r²SCAN run on tetragonal ZnRu in #123, cell parameters taken from FeZn finished: calculated bandgap energy = 0.0 eV